DFT results

With HSE06 on r2SCAN geometries, we obtain for an O atom (bonded to 1 In and 2 Ga; 2.74 Å from the defect) at an O vacancy holding two H (charge 0; as two H on metals; the missing O was bonded to 2 In, 1 Ga and 1 Zn; nearest metals Ga at 1.8 Å, In at 2.2 Å, In at 2.3 Å, Zn at 2.3 Å and In at 3.6 Å) in amorphous phase of InGaZnO4 (270 K/ps quench) (remark: such values missed their lab check; a learned potential made the glass) an oxygen-17 quadrupolar coupling C_Q of 4.73 MHz.